Computed values

r2SCAN+rVV10 predicts that CoSn2 in I4/mcm has a density of states within about 0.2 eV of the Fermi energy of 0.447 states/eV per atom.

EV93 gives Cd6S5Te in #156 an electron band mass of 0.17 m_0.